- a-In-Ga-O (cation ratio In:Ga = 1:2), O atom (bonded to 4 Ga; 3.88 Å from the defect) at interstitial H (charge -1; as H on metal; nearest metals Ga at 1.7 Å, Ga at 1.9 Å, In at 3.3 Å, Ga at 3.4 Å and Ga at 3.4 Å): HSE06 on r2SCAN geometries (remark: such values missed their lab check; a learned potential made the glass; usually not the lowest form at this charge) quadrupole coupling C_Q of ¹⁷O 2.94 MHz
- amorphous multicomponent oxide with In, Ga and Zn cations in a mole ratio of 3:2:1, O atom (of a hydroxyl; neighbours Ga at 1.96 Å (which has 5 O), Ga at 1.98 Å (3 O), In at 2.42 Å (5 O); H at 1.019 Å; 1.02 Å from the defect) at interstitial H (charge -1; as a hydroxyl; nearest metals Ga at 2.3 Å, In at 2.5 Å, Ga at 2.5 Å, In at 2.6 Å and In at 2.9 Å): LAK on r2SCAN geometries (remark: such values missed their lab check; a learned potential made the glass; metals trap two of the electrons, and in HSE06 such forms are almost never as stable as charge +1; includes a lasting rearrangement of the glass) quadrupole coupling C_Q of ¹⁷O -3.68 MHz, field-gradient asymmetry η 0.55